Calculated properties

According to DFT (r2SCAN), the Sc-Rh-Sn compound ScRh₂Sn (I4/mmm) has an Im ε_inter at ħω = 3 eV of 14 and an Im ε_inter at ħω = 5 eV of 13.
At the r2SCAN shifted to the HSE06 gap level, Y3Ag4AsS8 (R-3m) shows a n(0) of 3.01, an electronic contribution to the dielectric constant of 9.06, an index of refraction at 589 nm of 3.62, a Δn(λ → ∞) of 0.212, an optical anisotropy Δn (589 nm) of 0.463 and a direct absorption onset at α = 1 μm⁻¹ of 1.63 eV.
At the DFT (r2SCAN) level, the Mg-Ni-Ga compound MgNiGa₂ (Cmcm) shows a colour parameter L* of 78, a CIE a* of 1, a b* (CIELAB color) of 0.00 and a colour coordinate C* (CIELAB) of 1.
At the DFT (r2SCAN) level, Co4Ni15Ge (P4/mmm) shows a nearest-neighbour Co–Ni distance of 2.46 Å, a shortest Ni–Ni bond length of 2.46 Å and a nearest-neighbour Ni–Ge distance of 2.47 Å.
According to hybrid DFT (HSE06), CsK₂TaPo₄ (I-42m) has a calculated VBM–CBM gap of 1.56 eV.
At the DFT (r2SCAN) level, the Mg-Fe-Sn compound MgFe₄Sn₆ (I-42m) shows a mean Bader basin volume V_Bader of Mg of 8.0 Å3, a mean Bader basin volume V_Bader of Fe of 14.3 Å3 and a mean Bader basin volume V_Bader of Sn of 25.5 Å3.
At the DFT (r2SCAN) level, La2Ir2Ge2C (C2/m) shows an avg. Im ε_inter for λ from 800 to 2500 nm of 20.
According to r2SCAN+U shifted to the HSE06 gap, magnesium iron oxide (Mg₃Fe₂O₇) (Cmc2₁) has a RI at 589 nm (along a) of 3.13, a real part of the refractive index for E ∥ b at 589 nm of 3.66 and a RI at 589 nm (along c) of 5.11.
According to hybrid DFT (HSE06), VO(SO4) (P-1) has a calculated VBM–CBM gap of 1.70 eV.
According to r2SCAN+U+rVV10, KSr2MnBr8 (P2/m) has an enthalpy of formation of -1.75 eV per atom.
According to r2SCAN+rVV10, barium magnesium selenide (Ba₂MgSe₃) (Pnma) has a density-of-states mass of conduction electrons of 0.48 mₑ, an electron effective density of states (Nc) at room temperature of 8.3e+18 cm^-3, an energy separation to the next conduction band of 0.19 eV, a hole mass of 1.2 mₑ, a density of states effective mass of holes of 1.4 mₑ and an effective density of states in the valence band at room temperature of 4.2e+19 cm^-3.
According to hybrid DFT (HSE06), CeV₂O₆(IO₃) (Pbcm) has a largest sphere-integrated Ce moment magnitude of 0.94 Bohr magnetons.
According to DFT (r2SCAN), strontium rhodium boride (SrRh₃B₂) (P6/mmm) has an unscreened plasma energy of the conduction electrons of 3.69 eV, a lowest principal unscreened plasma frequency of 3.20 eV, a lowest plasmon energy of 12.66 eV, a −Re(ε)/Im(ε) at a wavelength of 633 nm of 0.05, a solar absorptance of an opaque sample of 48 % and a daylight transmittance of a 10 nm film of 31 %.
At the r2SCAN+U level, ScIn2VO6 (R3) shows a B0 of 188 GPa.
According to DFT (r2SCAN), TiNbPdZn (P4mm) has an unscreened plasma energy of the conduction electrons of 3.95 eV, a lowest principal unscreened plasma frequency of 3.63 eV, a lowest plasmon energy of 13.96 eV, a −Re(ε)/Im(ε) at a wavelength of 633 nm of 0.33, a solar absorptance of an opaque sample of 37 % and a daylight transmittance of a 10 nm film of 21 %.
According to DFT (r2SCAN), the Mg-Ni-Cu compound MgNiCu₂ (P4/mmm) has a PDOS(EF) of nickel 3d orbitals per eV per atom of Ni of 0.27 and a PDOS(EF) of copper 3d orbitals per eV per atom of Cu of 0.053.
According to DFT (r2SCAN), the Au-Zn compound Au₅Zn (Cmmm) (remark: metallic, and in good metals electrons carry most of the heat) has a ratio of bulk modulus to shear modulus of 7.75, a longitudinal elastic wave velocity (vl) of 3.17 km/s, a transverse sound velocity of 1.05 km/s, a mean sound speed of 1.20 km/s, a θ_Debye of 139 K and a κ_min of 0.44 W/(m K).
According to DFT (r2SCAN), the Mg-Ni-Rh compound Mg₄NiRh (I422) has a B0 of 69 GPa.
At the DFT (r2SCAN) level, Sc2CoGaSe (P4/nmm) shows a calculated VBM–CBM gap of 0.00 eV.
According to DFT (r2SCAN), TiPN₃ (C2/c) has a C46 of 9.4 GPa.
At the DFT (r2SCAN) level, the Rh-Pt-Al compound Rh₂PtAl₃ (P4/mmm) shows a nearest-neighbour Rh–Al distance of 2.58 Å and a nearest-neighbour Pt–Al distance of 2.63 Å.
At the r2SCAN+rVV10 level, lanthanum yttrium scandium selenide (La₂YScSe₆) (P2₁/c) shows a La 5d electron count per atom (filled states) of 1.7, a La 4f electron count per atom (filled states) of 0.2, an occupied La 4f band centre relative to the VBM of -1.45 eV, an Y 4d electron count per atom (filled states) of 1.8, a Sc 3d electron count per atom (filled states) of 1.6 and a Se 4p electron count per atom (filled states) of 4.7.
At the r2SCAN+rVV10 level, Ca₃Cu₂Ge₂P₄ (P-3m1) shows an optical reflectivity R at 450 nm of 46 %, an optical reflectivity R at 550 nm of 45 %, an optical reflectivity R at 633 nm of 41 % and an optical reflectivity R at 650 nm of 40 %.
According to DFT (r2SCAN), YbMgPd (Pnma) has an average partial charge on ytterbium by Bader partitioning of 1.27 e, an average partial charge on magnesium by Bader partitioning of 1.36 e and an average partial charge on palladium by Bader partitioning of -2.63 e.
At the DFT (r2SCAN) level, Y3Co7Zn2 (R-3m) shows a main component Vzz of the EFG tensor at Zn of -7.84 ×10²¹ V/m², an asymmetry parameter η of the Zn EFG tensor of 0.00, a Zn NQCC (absolute value) of 23.1 MHz and a maximum zinc nuclear quadrupole resonance (NQR) frequency of 6.94 MHz.
At the DFT (r2SCAN) level, CaIn(BO₃)₂ (R-3) shows an O 2p electron count per atom (filled states) of 4.9 and a band center ε_2p − EF of occupied O states of -2.60 eV.
According to hybrid DFT (HSE06), calcium manganese chloride (CaMn₅Cl₁₂) (C2/m) has a largest sphere-integrated Mn moment magnitude of 4.52 Bohr magnetons.
At the r2SCAN+U level, CaCrTi(PO₄)₃ (R3c) shows a nearest-neighbour P–O distance of 1.51 Å, a nearest-neighbour Ti–O distance of 1.88 Å, a nearest-neighbour Cr–O distance of 1.93 Å and a nearest-neighbour Ca–O distance of 2.36 Å.
At the DFT (r2SCAN) level, Ga3O3N (P-6) shows a nearest-neighbour Ga–N distance of 1.82 Å and a nearest-neighbour Ga–O distance of 1.87 Å.
According to DFT (r2SCAN), Sm₃NbO₄S₃ (Pna2₁) has a density-of-states mass of conduction electrons of 15 mₑ, an electron effective density of states (Nc) at room temperature of 1.4e+21 cm^-3, an energy separation to the next conduction band of 0.00 eV, a hole mass of 1.4 mₑ, a density of states effective mass of holes of 2.2 mₑ and an effective density of states in the valence band at room temperature of 8.4e+19 cm^-3.
At the DFT (r2SCAN) level, lanthanum manganese iron phosphide (LaMnFeP₂) (I-4m2) shows a magnetic moment of 0.00 μB per atom.
According to DFT (r2SCAN), the Hf-Nb-Ga compound Hf₂NbGa (P4/mmm) has a colour parameter L* of 75, a CIE a* of 2, a b* (CIELAB color) of -1 and a colour coordinate C* (CIELAB) of 3.